Tl$_{2}$Hf$_{3}$Se$_{4}$Br$_{6}$ in R$\bar{3}$ by r2SCAN+rVV10 → calculated band gap E$_{g}$ 0.87 eV
LiAl$_{2}$SbO$_{6}$ in Pmn2$_{1}$ by HSE → calculated band gap E$_{g}$ 5.46 eV
Li$_{2}$Ge$_{2}$O$_{5}$ in Ccc2 by r2SCAN+rVV10 → calculated band gap E$_{g}$ 4.11 eV
Li$_{10}$Zn$_{2}$O$_{7}$ in P$\bar{1}$ by HSE → calculated band gap E$_{g}$ 5.08 eV
KPtTe in Pmma by r2SCAN+rVV10 → calculated band gap E$_{g}$ 0.00 eV
Ba$_{3}$FeO$_{5}$ in I4/mcm by r²SCAN → calculated band gap E$_{g}$ 0.34 eV
Na$_{6}$BiH$_{2}$Cl in R3 by r2SCAN+rVV10 → calculated band gap E$_{g}$ 1.76 eV
Ag$_{2}$GeBr$_{6}$ in R$\bar{3}$ by GW (G₀W₀@r2SCAN) → calculated band gap E$_{g}$ 1.98 eV
Rb$_{2}$AgAuI$_{6}$ in P2$_{1}$/c by HSE → calculated band gap E$_{g}$ 1.02 eV
Cs2AgSb in Cmcm by GGA-PBE → calculated band gap E$_{g}$ 1.13 eV
Rb$_{2}$Tl$_{8}$S$_{5}$ in C2/m by HSE → calculated band gap E$_{g}$ 1.37 eV
Na$_{3}$As in P6$_{3}$cm by DD-r2SCANH with spin-orbit coupling → calculated band gap E$_{g}$ 1.07 eV